DFT results

Formula	Space group	Case	Functional	Remark	Result
Sb4SiTe7	P-3m1	-	r2SCAN+rVV10	-	E_hull 62 meV atom⁻¹; cohesive energy per atom 2.86 eV atom⁻¹; D_calc 6.23 g/cm^3; SOC-corrected formation energy -0.058 eV atom⁻¹
orthorhombic SmCrS₃	Pnma, no. 62	600 K	r2SCAN	-	50% thermal conductivity accumulation frequency 61 1/cm; 90% thermal conductivity accumulation frequency 193 1/cm
AuScSnTe3	P21/m	-	r2SCAN + spin-orbit coupling	The undoped crystal's own electrons and holes change the coefficient by 10 μV/K or more up to 10¹⁹ per cm³ at 600 K and up to 10²⁰ at 900 K, and the second set's often at heavier doping and lower temperature too. Those values hang on the gap, and on giving electrons and holes the same relaxation time. r2SCAN usually makes a gap too narrow. HSE06 gives these bands a gap of 0.54 eV	Seebeck coefficient α (undoped, direction of maximum σ, T = 300 K) -95 μV/K; Seebeck coefficient α (undoped, direction of maximum σ, T = 600 K) 188 μV/K; Seebeck coefficient α (undoped, direction of maximum σ, T = 900 K) 165 μV/K; thermopower S at 300 K (undoped, direction of second-highest electrical conductivity) 186 μV/K; thermopower S at 600 K (undoped, direction of second-highest electrical conductivity) -74 μV/K; thermopower S at 900 K (undoped, direction of second-highest electrical conductivity) -68 μV/K
cubic CaCu₃Ga₂Sb₂O₁₂	Pn-3, no. 201	-	r2SCAN	without LO-TO splitting	maximum zone-center phonon frequency (no LO-TO splitting) 724 1/cm